First-principles data

layered hexagonal (held flat) ZnO with uncompensated vacancies on 6.25% of the O sites, stress-free, Zn48O45 cell | DFT-LDA (remark: not checked against measurements) | a-axis length: 3.327 angstrom | c lattice parameter: 4.452 angstrom
silicon nitride wet-etch step in which aqueous F⁻ with NH4⁺ breaks the Si-N bond of the model cluster Si(NH2)2F-NHSiH3, 3 further explicit waters, etchant at 1 mol/L, its parts already together, associative path | LC-ωPBE-D3(BJ)/SMD//B3LYP-D4 (remark: this method missed its lab check) | product-complex free energy at 25 °C, referenced to the free reactants: -61.1 kJ/mol
a-Ga2O3, O atom (bonded to 3 Ga; 3.30 Å from the defect) at an O vacancy (charge 0; the missing O was bonded to 3 Ga; nearest metals Ga at 1.2 Å, Ga at 1.9 Å, Ga at 2.5 Å, Ga at 3.3 Å and Ga at 3.4 Å) | r²SCAN (remark: such values missed their lab check; a learned potential made the glass; includes a lasting rearrangement of the glass) | C_Q (e²qQ/h) of ¹⁷O: 5.48 MHz | quadrupole asymmetry parameter η: 0.71
a shorted capacitor of wurtzite GaN (0001) between RuAl(110) electrodes, 8 cation planes thick, CsCl-type RuAl strained to fit the film, abrupt single-domain model | r2SCAN+rVV10 (remark: not checked against measurements) | minimum in-plane principal strain applied to the electrode to match the film (positive for tension): -7.6 % | upper principal value of the electrode's lattice-mismatch strain when fitted to the film (positive if stretched): -5.7 %
elementary step CH2C(O)CHC(CH)O* + O* → CH2C(O)CHC(C)O* + OH* on Mo(321) | harmonic transition-state theory on RPBE//rev-vdW-DF2 | log10 k_fwd (s⁻¹ per site, unit coverages) at 200 °C: 1.6 | log10 k_fwd (s⁻¹ per site, unit coverages) at 300 °C: 3.6 | log10 k_fwd (s⁻¹ per site, unit coverages) at 400 °C: 5.0 | log10 of the site-normalized backward rate constant in s⁻¹ at unit coverages, 300 °C: 3.5
HNEtMe adsorbed on α-cristobalite SiO2(101) with 4.9 single silanols per nm², coverage 0.61 per nm², intact | r2SCAN+rVV10 (remark: at best metastable, as a reacted form is lower in r2SCAN+rVV10) | net QTAIM charge of the adsorbate: 0.14 e | change in vacuum level on adsorption: -0.50 eV
(001) surface of CuCl2, reaction CuI* + Cl* + HI(g) → CuI2* + HCl(g) at a top Cu atom (originally bonded to 4 Cl), 1.67 nm² cell | rev-vdW-DF2//r2SCAN+rVV10 (remark: not checked against measurements; a lower magnetic state may exist; its electronic state is in doubt) | ligand uptake energy (negative = exothermic): -1.43 eV
wurtzite aluminium nitride, Si(Al)-V(N) associate, in its lowest form at each charge | HSE (remark: not checked against measurements) | ε(0/-1) − E_VBM at ΔV/V = -1.5% (hydrostatic): 4.788 eV | ε(0/-1) − E_VBM at ΔV/V = +1.5% (hydrostatic): 4.738 eV | CTL (0/-1) referenced to the valence band edge, -2% in-plane biaxial strain on (001): 5.128 eV | CTL (0/-1) referenced to the valence band edge, +2% in-plane biaxial strain on (001): 4.382 eV | (0/-1) charge transition level above the VBM at -1% strain under uniaxial stress along [100], most favorable defect orientation: 4.808 eV | (0/-1) charge transition level above the VBM at +1% strain under uniaxial stress along [100], most favorable defect orientation: 4.651 eV
ordered Ga0.125Al0.875N in Cm, monoclinic, Bi(Ga), an ordered alloy | DD-RSH-CAM | d_min(Bi–N), q = +2: 2.05 angstrom | displacement of Bi from the lattice site in charge state +2: 0.02 angstrom | d_min(Bi–N), q = +1: 2.15 angstrom | displacement of Bi from the lattice site in charge state +1: 0.02 angstrom | d_min(Bi–N), q = 0: 2.20 angstrom | displacement of Bi from the lattice site in charge state 0: 0.08 angstrom
bare monoclinic HfO2(-111), reaction AlMe3 → AlMe2* + Me* (dissociative adsorption), 1.31 nm² cell | r2SCAN+rVV10 | highest occupied orbital energy E_HOMO of the unreacted slab (vacuum level at zero): -6.86 eV | energy of the slab's lowest unoccupied state relative to the vacuum level before reaction: -2.34 eV | change in the slab's outward dipole per supercell on going from the initial surface to the saddle point: -0.05 e Å
fluorine interstitial (F_i) in a-In-Ga-Zn-O with In:Ga:Zn = 4:2:3, charge -1, as a fluoride ion, with F bonded to In at 2.25 Å, In at 2.31 Å, In at 2.47 Å | r²SCAN (remark: a learned potential made the glass) | wavenumber of the highest harmonic normal mode of the defect in a frozen host: 338 cm-1 | net charge on that F (Bader partitioning): -0.81 e
dissociative electron ionisation of an isolated ZrFCl molecule into ZrF⁺, atomic chlorine and 2 outgoing electrons | PBE0-D3(BJ)//ωB97X-D3(BJ) (remark: not checked against measurements) | thermochemical onset at 0 K: 11.94 eV
gas-phase dissociative ionization e⁻ + WCp(CO) → W(CO) + Cp⁺ + 2 e⁻ | ωB97M-V//ωB97X-D3(BJ) (remark: not checked against measurements; a ground state's spin is unsure) | thermochemical onset at 0 K: 13.04 eV
product complex of the gas-phase silylation Hf(N(CH3)2)4 + SiH4 → Hf(N(CH3)2)3(SiH3) + HN(CH3)2, singlet | ωB97X-D3(BJ) | entropy with respect to the infinitely separated reactants (298 K, 1 bar): -148.4 J/(mol K) | net Hirshfeld charge on the first reactant moiety: 0.16 e
gas-phase reaction Hf(CH3O)(MeCp)2(CH3) + SiH3OH → Hf(OSiH3)(CH3O)(MeCp)2 + CH4, second reactant: a molecular model of a lone silanol, in its smallest model; surface modeled: silica | ωB97M-V//ωB97X-D3(BJ) | Eckart-barrier tunneling enhancement factor at the highest saddle point at 100 °C: 2 | Eckart-barrier tunneling enhancement factor at the highest saddle point at 200 °C: 1.5 | Eckart-barrier tunneling enhancement factor at the highest saddle point at 300 °C: 1.3 | Eckart-barrier tunneling enhancement factor at the highest saddle point at 400 °C: 1.2
gaseous RuCl4⁻, quartet, anion of: ruthenium tetrachloride | ωB97M-V//ωB97X-D3(BJ) | E(sextet) − E(quartet): 0.25 eV | E_elec(S = 1/2) − E_elec(S = 3/2): 0.40 eV
adsorbate-free monoclinic WO3(001) surface, ordered monolayer of the thiol C10H5F17S (R-SH → RS* + H*, R = 1H,1H,2H,2H-perfluorodecyl, H* on a surface anion) | BEEF-vdW on rev-vdW-DF2 geometries (remark: this kind of calculation missed its lab check; at one density or more, protons moved, so the layer isn't quite the equation's product) | coverage Γ with the lowest energy per adsorbed molecule (1.84 or 3.69): 3.69 molecules/nm²
the reaction Si2H6* + I* → SiH3SiH2* + HI* on Si-terminated hexagonal MoSi2(10-11) | harmonic transition-state theory on rev-vdW-DF2 (remark: this method missed its lab check on barriers; the surface itself rearranges) | log10 k_fwd (s⁻¹ per site, unit coverages) at 200 °C: -3.1 | log10 k_fwd (s⁻¹ per site, unit coverages) at 300 °C: -0.5 | log10 k_fwd (s⁻¹ per site, unit coverages) at 400 °C: 1.4
amorphous InGaZnO4 of low density (5.24 g/cm³), Ga atom (bonded to 4 O; to 5 O without the defect; 2.88 Å from the defect) at interstitial H (charge +1; as a hydroxyl; nearest metals Zn at 2.5 Å, Zn at 2.5 Å, In at 2.8 Å, In at 2.8 Å and Ga at 2.9 Å) | HSE06 on r2SCAN geometries (remark: such values missed their lab check; a learned potential made the glass; includes a lasting rearrangement of the glass) | C_Q(⁷¹Ga): -23.4 MHz
an O vacancy in amorphous In-Ga-Zn oxide (In:Ga:Zn = 1:4:1), 174-atom sample no. 2 | DD-PBE0 + transition-state theory with r2SCAN prefactors (remark: a learned potential made the glass; not checked against measurements) | log10 of the defect diffusion coefficient in cm²/s at 100 °C, with the Fermi level at the CBM and trapping at charge 0: -32.7 | log10 of the defect diffusion coefficient in cm²/s at 200 °C, with the Fermi level at the CBM and trapping at charge 0: -25.8 | log10 of the defect diffusion coefficient in cm²/s at 300 °C, with the Fermi level at the CBM and trapping at charge 0: -21.5 | log10 of the defect diffusion coefficient in cm²/s at 400 °C, with the Fermi level at the CBM and trapping at charge 0: -18.4
reaction H2* + Br* → HBr* + H* on Si/Ti-terminated C54-TiSi2(131) (axes a < b < c) | harmonic transition-state theory on optB88-vdW//rev-vdW-DF2 (remark: the same calculation in rev-vdW-DF2 missed its lab check on barriers; DFT didn't follow the whole path) | log10 k_fwd (s⁻¹ per site, unit coverages) at 200 °C: -9.5 | log10 k_fwd (s⁻¹ per site, unit coverages) at 300 °C: -5.6 | log10 k_fwd (s⁻¹ per site, unit coverages) at 400 °C: -2.9
gas-phase dissociation SiMe3(NiPr2) → SiMe3 + NiPr2 | B2GP-PLYP-D3(BJ)//ωB97X-D3(BJ) (remark: not checked against measurements) | 0 K bond dissociation energy: 3.92 eV
Σ67 (776)[1-10] symmetric tilt grain boundary in bcc W | r²SCAN | minimum W-W distance: 2.43 angstrom
Ir atom dissolved interstitially in amorphous Ni50Ta50, relaxed from the largest voids, mean over sites | PBEsol on r2SCAN geometries (remark: the same calculation in r2SCAN missed its lab check; a learned potential made the glass; single hops understate the barrier to diffusion) | migration barrier of the lowest-energy single hop, relative to its starting site: 1.71 eV
LaAl4 in I4/mmm, r2SCAN structure | LAK + Boltzmann transport with a constant relaxation time (remark: the same calculation in r2SCAN missed its lab check on Hall coefficients for a constant mean free path) | normal Hall coefficient at 295 K (low field along a, negative for n-type conduction): 3.55 ×10⁻¹⁰ m³/C | R_H (ordinary, B → 0, B ∥ c, T = 295 K, negative if electron-like): 6.43 ×10⁻¹⁰ m³/C | low-field ordinary Hall constant at 295 K, averaged over field directions (positive if hole-like): 4.51 ×10⁻¹⁰ m³/C
vapor-phase SiH2 insertion into a bond of IrCl3 producing Ir(SiH2Cl)Cl2 | PW6B95-D3(BJ)//ωB97X-D3(BJ) (remark: the same calculation in ωB97M-V missed its lab check on transition metals' reaction enthalpies; strong spin-orbit coupling is left out) | enthalpy change of the reaction at 298 K: -411.7 kJ/mol
H-covered Si(110) surface, apart from the reacting sites, reaction GeH3C4H9(g) → GeH2C4H9* + H* (dissociative adsorption) at two bonded surface atoms (bare Si and bare Si), 1.25 nm² cell | rev-vdW-DF2//r2SCAN+rVV10 (remark: not checked against measurements; other bonds change too; the product isn't quite the equation's) | E(product) − E(separated reactants): -1.21 eV
non-crystalline In–Ga–Zn oxide with [In]:[Ga]:[Zn] = 2:1:2, Ga atom (bonded to 5 O; 2.96 Å from the defect) at an O vacancy holding one H (charge -1; as H on metal; the missing O was bonded to 2 In and 2 Zn; nearest metals Zn at 2.0 Å, In at 2.1 Å, In at 2.3 Å, Zn at 2.4 Å and Ga at 2.7 Å) | r²SCAN (remark: not checked against measurements; a learned potential made the glass; it may ionize in a larger cell; metals trap two of the electrons, and in HSE06 such forms are almost never as stable as charge +1; without the cell's charged background, about 0.2 eV higher per unit of positive charge; with the core hole its sign may differ) | initial-state Ga 1s core-level shift (CLS) from the mean Ga binding energy in the defect-free film: -0.10 eV | defect-induced initial-state shift in the Ga 1s binding energy of the same atom: -0.08 eV
hydroxylated monoclinic ZrO2(-111), with 2.3 terminal OH, 2.3 bridging OH and 2.3 H2O per nm², etch step *Zr + *OH + HF(g) → *Zr-F + H2O(g) (HF turning OH into H2O), 1.33 nm² cell | rev-vdW-DF2//r2SCAN+rVV10 (remark: not checked against measurements; a better way to the gas may need less; no saddle was found; the barrier from the intact adsorbed state is unknown) | overall barrier height (greatest energy of any state above any preceding one, desorption steps included): 1.05 eV
β-Si3N4(0001) with 6.0 OH and 6.0 NH per nm², reaction C3H9Si* + H2 → C3H10Si + H* at a full inhibitor layer of (dimethylamino)trimethylsilane (bound by SiMe3(NMe2) + H* → SiC3H9* + C2H7N; 2.0 per nm²), 1.50 nm² cell | r2SCAN+rVV10 (remark: the slab has a lower form) | bond distance of the new H-O bond in the final state: 0.97 angstrom
overall reaction IrH(PF3)4(g) + (1/4)CH3CH2OH(g) → Ir(s) + 4PF3(g) + (1/2)CH4(g) + (1/4)H2O(g) | ωB97M-V with measured sublimation enthalpies (remark: this method missed its lab check) | enthalpy of reaction at 298 K: 1.96 eV
Au(111) with a terrace Br coverage of 0.9 nm⁻², etch step *Au + *Br → AuBr(g) (the Au is an adatom, and takes Br from the terrace), 1.16 nm² cell | rev-vdW-DF2//r2SCAN+rVV10 (remark: not checked against measurements; another form of the site takes a further ligand with no barrier) | reaction energy including product desorption: 2.08 eV | surface reaction energy before product desorption: -0.25 eV